DFT results

formula & method & remark & average volume per atom [Å³ per atom] \\
\hline
double perovskite Sr$_2$CrNbO$_6$ & MACE-MPA-0 (machine-learned potential) & not the ground state & 12.9 \\